First-principles data

Crystal, Symmetry, Theory, Rigidity modulus μ of the isotropic aggregate [GPa], Tensile modulus (isotropic) [GPa], Effective isotropic Poisson ratio, Second-order elastic constant C11 [GPa], Second-order elastic constant C12 [GPa], Second-order elastic constant C13 [GPa], expt.
Mg10Si3O14(OH)4, Pnn2, GGA-PBEsol, 91.7, 227, 0.238, 266, 68.4, 91.4, "Mg10Si3O14(OH)4 (superhydrous B, Pnnm): shear modulus = 96.99 GPa (Hill average of single-crystal elastic constants), Poisson's ratio = 0.24 (Hill average of single-crystal elastic constants)"
CoS2, Pa-3, optB88-vdW, 71.0, 177, 0.249, 212, 70.1, 70.1, -
hydroxyl topaz (Al₂SiO₆H₂), "Pnma, #62", vdW-DF2, 97.9, 239, 0.222, 315, 73.6, 105, -
kosmochlor (CrNaSi₂O₆), -, HSEsol, 81.7, 205, 0.252, 236, 98.0, 63.1, -